DFT results

DFT-LDA gives MoW3S4Se4 in Pm, monoclinic (uniaxially strained by +1.5% along [010], zero transverse strain) (remark: doubtful) a me* of 0.67 m_0. DFT (PBEsol) gives GeZr2O6 in Immm, orthorhombic (at 4 GPa) a me* of 0.52 m_0. DFT (PBE) gives Zn2CdTe3 in P63mc, hexagonal a me* of 0.06 m_0. DFT (PBEsol) gives Lu4In4AlGaN10 in Pm a me* of 0.16 m_0.